Computed values

With r2SCAN on HSE06 geometries, we obtain for the C–vacancy complex (CO–VO) in beta-Ga2O3 (C2/m) (charge -1, spin 1/2, on the O site with 3 Ga at a mean 1.91 Å and the O site with 4 Ga at a mean 2.01 Å, about Cs symmetry, nucleus: O with 3 Ga at 1.83 to 1.93 Å, 1.86 Å from the atom with the most spin, mean of 2 alike) (remark: this charge is never the stable one; in a test radical the isotropic part was over 25% off the all-electron value) an a_iso(¹⁷O) of -56.4 MHz and an A_dip(¹⁷O) (A∥ = A_iso + 2A_dip) of -11.1 MHz.
Calculations on Tc on Al's site in alpha-Al2O3 (R-3c) (charge -1, spin 1/2, about C3 symmetry, nucleus: O with 3 Al at 1.81 to 1.98 Å and 1 Tc at 2.10 Å, 2.1 Å from the atom with the most spin, mean of 3 alike) with r2SCAN on HSE06 geometries (remark: in a test radical the isotropic part was over 25% off the all-electron value) yield an a_iso(¹⁷O) of -1.82 MHz and an A_dip(¹⁷O) (A∥ = A_iso + 2A_dip) of -3.35 MHz.
Calculations on the Ga–Nb complex (GaZr–NbZr) in baddeleyite (O2Zr) (charge -1, spin 1/2, about C1 symmetry, nucleus: O with 3 Zr at 2.15 to 2.27 Å and 1 Nb at 2.19 Å, 2.19 Å from the atom with the most spin) with PBEsol on HSE06 geometries yield an a_iso(¹⁷O) of 2.32 MHz, an A_dip(¹⁷O) (A∥ = A_iso + 2A_dip) of -3.81 MHz, an electric quadrupole interaction constant eQV_zz/h of O-17 of -1.08 MHz and a Voronoi atomic spin population ρ of 0.038 electrons.
With DD-PBE0 on HSE06 geometries, we obtain for the La–La complex (LaHf–LaHf) in monoclinic HfO2 (charge -1, spin 1/2, about C1 symmetry, nucleus: O with 2 Hf at 2.15 to 2.16 Å and 1 La at 2.54 Å, with the most spin) (remark: this charge is never the stable one) an a_iso(¹⁷O) of -45.2 MHz, an A_dip(¹⁷O) (A∥ = A_iso + 2A_dip) of -120 MHz, an electric quadrupole interaction constant eQV_zz/h of O-17 of -14.1 MHz and a Voronoi atomic spin population ρ of 0.799 electrons.
Calculations on substitutional As on the Ge site (AsGe) in rutile GeO2 (P4_2/mnm) (charge 0, spin 1/2, about D2h symmetry, nucleus: O with 2 Ge at 1.87 Å and 1 As at 1.95 Å, 1.95 Å from the atom with the most spin, mean of 2 alike) with PBEsol on HSE06 geometries (remark: this charge is never the stable one) yield an a_iso(¹⁷O) of -96.4 MHz, an A_dip(¹⁷O) (A∥ = A_iso + 2A_dip) of -8.62 MHz, an electric quadrupole interaction constant eQV_zz/h of O-17 of 8.05 MHz and a Voronoi atomic spin population ρ of 0.060 electrons.
Calculations on Ta on Hf's site in HfZrO4 (Pc) (polar orthorhombic phase, Hf and Zr in alternate (001) planes, charge -1, spin 1, about C1 symmetry, nucleus: O with 1 Hf at 2.09 Å, 1 Zr at 2.10 Å and 1 Ta at 2.11 Å, 2.11 Å from the atom with the most spin) with DD-PBE0 on HSE06 geometries yield an a_iso(¹⁷O) of 3.73 MHz, an A_dip(¹⁷O) (A∥ = A_iso + 2A_dip) of 1.00 MHz, an electric quadrupole interaction constant eQV_zz/h of O-17 of 1.94 MHz and a Voronoi atomic spin population ρ of 0.062 electrons.
With PBEsol on HSE06 geometries, we obtain for Re on Zn's site in wurtzite ZnO (P63mc) (charge +2, spin 3/2, about Cs symmetry, nucleus: O with 3 Zn at 2.03 to 2.07 Å and 1 Re at 2.04 Å, 2.04 Å from the atom with the most spin) (remark: another electronic state than HSE06's) an a_iso(¹⁷O) of -2.67 MHz, an A_dip(¹⁷O) (A∥ = A_iso + 2A_dip) of 3.27 MHz, an electric quadrupole interaction constant eQV_zz/h of O-17 of -1.73 MHz and a Voronoi atomic spin population ρ of 0.140 electrons.
Calculations on B on Si's site next to interstitial H in HfSiO4 (I41/amd) (charge +1, spin 1/2, about C1 symmetry, nucleus: O with 1 Si at 1.63 Å and 2 Hf at 2.09 to 2.33 Å, 2.87 Å from the atom with the most spin) with PBEsol on HSE06 geometries yield an a_iso(¹⁷O) of -2.73 MHz, an A_dip(¹⁷O) (A∥ = A_iso + 2A_dip) of -4.31 MHz and a Voronoi atomic spin population ρ of 0.026 electrons.
Calculations on C on Si's site next to S on O's site in α-quartz SiO2 (P3221) (charge +1, spin 1/2, about C1 symmetry, nucleus: O with 2 Si at 1.61 Å, 3.15 Å from the atom with the most spin) with r2SCAN on HSE06 geometries (remark: in a test radical the isotropic part was over 25% off the all-electron value) yield an a_iso(¹⁷O) of -3.89 MHz and an A_dip(¹⁷O) (A∥ = A_iso + 2A_dip) of -1.54 MHz.
With PBEsol on HSE06 geometries, we obtain for the Al–Zn complex (AlIn–ZnIn) in bixbyite In2O3 (Ia-3) (charge 0, spin 1/2, on the In site with 6 O at a mean 2.18 Å and the In site with 6 O at a mean 2.19 Å, about C1 symmetry, nucleus: O with 1 Al at 1.91 Å and 2 In at 2.21 to 2.23 Å, 2.61 Å from the atom with the most spin) (remark: a lower, rearranged state exists) an a_iso(¹⁷O) of -11.1 MHz, an A_dip(¹⁷O) (A∥ = A_iso + 2A_dip) of -23.3 MHz, an electric quadrupole interaction constant eQV_zz/h of O-17 of -3.00 MHz and a Voronoi atomic spin population ρ of 0.152 electrons.
With HSE06 hybrid DFT, we obtain for the Ga–O complex (GaAs–OAs) in AsGa (charge 0, spin 1/2, about C1 symmetry, nucleus: O with 3 Ga at 1.98 to 2.03 Å, part of the defect, 3.97 Å from the atom with the most spin) an a_iso(¹⁷O) of 3.19 MHz, an A_dip(¹⁷O) (A∥ = A_iso + 2A_dip) of 0.26 MHz, an electric quadrupole interaction constant eQV_zz/h of O-17 of 6.38 MHz, an EFG asymmetry parameter η of 0.24, a Voronoi atomic spin population ρ of -0.002 electrons and a net p-electron spin within the atom's projector augmented-wave sphere of -0.001 electrons.
With HSE06 hybrid DFT, we obtain for B on Mg's site next to Ti on Mg's site in MgO (Fm-3m) (charge +2, spin 1/2, about C1 symmetry, nucleus: O with 1 Ti at 2.09 Å and 5 Mg at 2.11 to 2.12 Å, 2.09 Å from the atom with the most spin) an a_iso(¹⁷O) of 0.91 MHz, an A_dip(¹⁷O) (A∥ = A_iso + 2A_dip) of -3.98 MHz, an electric quadrupole interaction constant eQV_zz/h of O-17 of 0.84 MHz, an EFG asymmetry parameter η of 0.65, a Voronoi atomic spin population ρ of 0.027 electrons and a net p-electron spin within the atom's projector augmented-wave sphere of 0.009 electrons.